{"compound": "polar orthorhombic HfO2", "space_group": "Pca2_1, no. 29", "system": "Ti_Hf-Vac_O, charge -2, spin 1, on the O site with 4 Hf at a mean 2.18 Å, about C1 symmetry, nucleus: Hf with 7 O at 2.05 to 2.23 Å, 3.5 Å from the atom with the most spin", "method": "DD-PBE0 on HSE06 geometries", "remark": "hardly checked against measurements for such a metal; the electron may be partly the host's own; the isotropic part lacks core polarization", "isotropic hyperfine coupling constant of ¹⁷⁷Hf [MHz]": 5.24, "¹⁷⁷Hf dipolar HFC A_dip (A∥ = A_iso + 2A_dip) [MHz]": -0.16}
{"compound": "AlN (aluminum nitride)", "system": "Li_Al, charge 0, spin 1, about Cs symmetry, nucleus: N with 3 Al at 1.83 to 1.86 Å and 1 Li at 1.90 Å, 3.32 Å from the atom with the most spin, mean of 2 alike", "method": "DFT-HSE06", "nitrogen-14 hyperfine interaction tensor eigenvalue closest to zero [MHz]": 0.43, "intermediate-magnitude principal value of the ¹⁴N hyperfine tensor [MHz]": 1.16, "¹⁴N HFC tensor principal value of greatest magnitude [MHz]": 6.59, "core-polarization correction to the ¹⁴N Fermi-contact hyperfine coupling [MHz]": -2.17}